diffusion of the interstitial C along the Σ3 (111)[1-10] symmetric tilt grain boundary in fluorite NiSi2
functional: r2SCAN
remark: not checked against measurements; some host atoms leave their sites in the lowest form
defect segregation energy, E_seg, from the NiSi2 bulk to the boundary (negative for attraction): -1.34 eV